DFT results

Sc4PtNi2Au (R-3m), (11-20) surface, 4.6 Å film
functional: r2SCAN
surface energy per unit area: 1.3 J/m^2

tetragonal rutile vanadium dioxide(101) slab, 4.8 Å film
functional: HSE06
remark: doubtful: the cells may be in different spin or electronic states, so their differences needn't come from the stated change
valence band maximum below the vacuum level: 6.3 eV

L10 VIr (P4/mmm)
functional: PBEsol+DMFT
max. long-lived d moment (PM state): 0.327 μB
maximum short-time (τ = 0) d-shell moment: 1.867 μB

tetragonal Ta2WTiC4(100) slab (I-4m2), 11.0 Å film
functional: PBEsol
N(E) within ~0.2 eV of EF: 0.361 states/eV per atom